{"formula": "HfPd4Au3", "sg": "P4/mmm, No. 123", "xc": "DFT (r2SCAN)", "absorption of a small sphere in water (400 to 700 nm) [μm²/μm³]": 11, "absorption of a small sphere in water (700 to 1350 nm) [μm²/μm³]": 3.0}
{"formula": "Na2Ag2NpS4", "sg": "C2/m, No. 12", "case": "237Np Mössbauer spectrum", "xc": "DFT (r2SCAN)", "isomer shift against NpAl2 (Np) [mm/s]": 0.00}